DFT results

compound & symmetry & case & functional & remark & result \\
\hline
wurtzite GaN & P63mc & B on Ga's site next to Ca on Ga's site, charge -1, Cs symmetry, local vibrational mode: the 4th highest of 8 found about its light atoms, mostly of atoms other than the defect's B & r²SCAN & the structure may be metastable in r2SCAN; may lie within the host's longitudinal optical band & Δω$_{harm}$ (¹⁴N → ¹⁵N at an N site 1.46 Å from the defect B) -6.1 1/cm \\
zinc-blende GaAs & - & tellurium–nitrogen defect pair (Te$_{As}$–N$_{As}$), charge +1, Cs symmetry, local vibrational mode: the 3rd highest of 3 & r²SCAN & - & harmonic ¹⁴N → ¹⁵N isotope shift for the defect N atom -14.0 1/cm \\
4H-SiC & - & vacancy–boron defect pair (Vac$_{C}$–B$_{Si}$), 4H polytype, charge 0, Cs symmetry, local vibrational mode: the 2nd highest of 2, mostly of atoms other than the defect's B, in a phonon gap & r²SCAN & its lab check passed, but had no case like this & isotopic shift Δν in the harmonic approximation (¹⁰B relative to ¹¹B at the B atom of the defect) 1.2 1/cm; ¹²C→¹³C isotope shift of the harmonic frequency for one C atom 1.65 Å from the defect's B -6.8 1/cm \\